DFT results

Ba4Ta3VO12 in Im-3m / r²SCAN / magnon band width 151 meV
Rh$_8$In in I4/mmm / r²SCAN / ρλ along the worst axis 8.16 ×10⁻¹⁶ Ω m² / transport spin polarization 35 %